an isolated system of one neutral neon atom and one neutral zinc atom (lowest electronic state found, head-on collision, by centre-of-mass energy) was studied in scalar-relativistic CCSD(T) (remark: not checked against measurements), where its r_min(E = 1000 eV) equals 0.4181 angstrom and its r_min(E = 3000 eV) equals 0.2742 angstrom.

an isolated pair of neutral K and Fe atoms (lowest electronic state found, head-on collision, by centre-of-mass energy) was studied in scalar-relativistic PBE0 (remark: not checked against measurements), where its r_min(E = 1 eV) equals 2.043 angstrom, its r_min(E = 3 eV) equals 1.765 angstrom, its r_min(E = 10 eV) equals 1.448 angstrom, its r_min(E = 30 eV) equals 1.185 angstrom, its r_min(E = 100 eV) equals 0.906 angstrom and its r_min(E = 300 eV) equals 0.693 angstrom.

an isolated system of one neutral technetium atom and one neutral ruthenium atom (lowest electronic state found, head-on collision, by centre-of-mass energy) was studied in scalar-relativistic CCSD(T) (remark: not checked against measurements), where its r_min(E = 3 eV) equals 1.595 angstrom, its r_min(E = 10 eV) equals 1.483 angstrom, its r_min(E = 30 eV) equals 1.327 angstrom, its r_min(E = 100 eV) equals 1.114 angstrom, its r_min(E = 300 eV) equals 0.906 angstrom and its r_min(E = 1000 eV) equals 0.683 angstrom.

an isolated system of one neutral helium atom and one neutral zinc atom (lowest electronic state found, head-on collision, by centre-of-mass energy) was studied in scalar-relativistic ωB97M-V (remark: not checked against measurements), where its r_min(E = 1000 eV) equals 0.2253 angstrom and its r_min(E = 3000 eV) equals 0.126 angstrom.

an isolated system of one neutral strontium atom and one neutral lanthanum atom (lowest electronic state found, head-on collision, by centre-of-mass energy) was studied in scalar-relativistic LDA (remark: not checked against measurements), where its r_min(E = 1000 eV) equals 0.700 angstrom and its r_min(E = 3000 eV) equals 0.4987 angstrom.

Within scalar-relativistic Hartree-Fock, an isolated system of one neutral boron atom and one neutral bismuth atom (lowest electronic state found, head-on collision, by centre-of-mass energy) (remark: not checked against measurements) is found to have a r_min(E = 300 eV) of 0.659 angstrom, a r_min(E = 1000 eV) of 0.443 angstrom and a r_min(E = 3000 eV) of 0.2884 angstrom.

an isolated system of one neutral carbon atom and one neutral tungsten atom (lowest electronic state found, head-on collision, by centre-of-mass energy) was studied in scalar-relativistic LDA (remark: not checked against measurements), where its r_min(E = 300 eV) equals 0.637 angstrom, its r_min(E = 1000 eV) equals 0.438 angstrom and its r_min(E = 3000 eV) equals 0.2914 angstrom.

Within scalar-relativistic LDA, an isolated system of two neutral sodium atoms (lowest electronic state found, head-on collision, by centre-of-mass energy) (remark: not checked against measurements) is found to have a r_min(E = 1000 eV) of 0.3267 angstrom and a r_min(E = 3000 eV) of 0.1951 angstrom.